When Zr2PbGeS6Se2 (Cm, no. 8) (P = 4.5 GPa) is calculated with MS0, the calculated bandgap is 0.58 eV.
We ran PBEsol on Mg3HgSe4 (Pm-3m) and found that its calculated bandgap is 0.00 eV.
We ran HSE12s on YGaH6 (R-3m, no. 166) and found that its calculated bandgap is 0.00 eV.
We ran HSE06 on ZrVW (P4/nmm) and found that its calculated bandgap is 0.00 eV.
When BaMg2In2 (I4/mmm, no. 139) is calculated with HSE06, the calculated bandgap is 0.00 eV.
When AuInPd2 (P4/mmm, no. 123) is calculated with N12, the calculated bandgap is 0.00 eV.
We ran LAK on Ti2Pt2SnSi (P-4m2) and found that its calculated bandgap is 1.03 eV.
When CoNiAl2 (P4/mmm, no. 123) is calculated with r2SCAN+rVV10, the calculated bandgap is 0.00 eV.
When Cd2HfO4 (C2/m, no. 12) is calculated with HSE06, the calculated bandgap is 3.17 eV.
We ran HSE06 on La2PdAl6 (P-3m1, no. 164) and found that its calculated bandgap is 0.00 eV.
We ran LDA on SnSi4 (I-4m2) (on the lattice of GeSi4) and found that its calculated bandgap is 0.00 eV.
When B4P3N (Imm2, no. 44) is calculated with evGW@r2SCAN, the calculated bandgap is 1.11 eV.